Simulation summary

With r2SCAN with semicore states, we obtain for an O atom (bonded to 1 In, 1 Ga and 1 Zn at 1.84 to 2.07 Å) in low-density amorphous InGaZnO4 (5.24 g/cm³) (pristine structure from quench run 8) (remark: such values missed their lab check; a learned potential made the glass) a NQCC C_Q for ¹⁷O of 4.69 MHz.